Calculated properties

Within BEEF-vdW, La2CuN3 [Immm] is found to have a density of states within about 0.2 eV of the Fermi level of 0.712 states/eV per atom and a largest spin moment on one atom of 0.000 μB.
Within DFT-LDA, Al3GaS4Te2 [Cm] is found to have a density of states within about 0.2 eV of the Fermi level of 0.066 states/eV per atom.
Within HISS, NdAlSi<sub>2</sub> [P-3m1] (+1.6% biaxial strain parallel to (0001)) is found to have a density of states within about 0.2 eV of the Fermi level of 0.254 states/eV per atom, a spin polarisation near the Fermi level of 2.08 %, a largest spin moment on one atom of 3.043 μB, an energy relative to the unstrained cell of 5.348 meV/atom and a mean in-plane stress, positive in tension of 2.568 GPa.
Within SCAN, LaPtGaN [P4/nmm] (+2.4% strain along the [100] axis, no transverse cell relaxation) is found to have a density of states within about 0.2 eV of the Fermi level of 0.305 states/eV per atom.
Within SCAN, TaGeBi [P4/nmm] (keeping the TaGeSb lattice) is found to have a density of states within about 0.2 eV of the Fermi level of 0.283 states/eV per atom.
Within DFT (r2SCAN), Co<sub>5</sub>Ag<sub>3</sub> [Pmm2] (remark: doubtful) is found to have a density of states within about 0.2 eV of the Fermi level of 0.693 states/eV per atom.
Within DFT-LDA, TiCu<sub>2</sub>Al [Fm-3m] (+1.2% biaxial strain parallel to (111)) is found to have a density of states within about 0.2 eV of the Fermi level of 0.445 states/eV per atom and a mean Fermi velocity of 4.751 10⁵ m/s.
Within DFT (r2SCAN), Ta<sub>5</sub>Mo [Cmmm] is found to have a density of states within about 0.2 eV of the Fermi level of 1.070 states/eV per atom.